First-principles data

HSE06 hybrid DFT gives trigonal Au1 In1 Ni1 Sn1 (space group No. 156) (+1.5% (11-20) biaxial strain) an atomic volume of 20 A^3/atom. PET-OMat-S (machine-learned potential) gives rhombohedral Cd6 S3 Se2 Te1 (space group No. 160) a G_Hill of 15.42 GPa, a polycrystalline Young's modulus (Hill) of 41.59 GPa, a second-order elastic constant C11 of 68.03 GPa, a second-order elastic constant C12 of 36.64 GPa, a second-order elastic constant C13 of 31.30 GPa and a second-order elastic constant C33 of 78.40 GPa. HSE06 hybrid DFT predicts that zinc-blende cadmium selenide (space group No. 216) (ε = +3% along [111], all other strain components zero) has a calculated minimum direct band gap of 1.380 eV. Experiment gives unstrained CdSe (sphalerite, F-43m) a band gap of 1.7 eV (300 K, direct). r2SCAN meta-GGA predicts that tetragonal Ir1 Rh1 Ta1 Zn1 (space group No. 119) has a softest optical mode frequency at q = 0 (negative if unstable) of 134.0 1/cm. LMBJ predicts that chalcopyrite silver aluminum telluride has a calculated minimum direct band gap of 1.969 eV. As measured, it has a band gap of 2.35 eV (chalcopyrite). SevenNet-l3i5 (machine-learned potential) predicts that trigonal F6 Sn1 Sr1 (space group No. 149) has a second-order elastic constant C44 of 29.31 GPa, a VRH Poisson's ratio of 0.284, a speed of sound (longitudinal, polycrystalline) of 3.346 km/s, a polycrystalline transverse sound velocity of 1.837 km/s and a θD^el of 232.4 K. GFN1-xTB (tight binding) predicts that monoclinic As1 Ga4 N1 P2 (space group No. 8) has an atomic volume of 20 A^3/atom. OFR2 predicts that Zr2Zn (space group I4/mmm) has an atomic volume of 20 A^3/atom.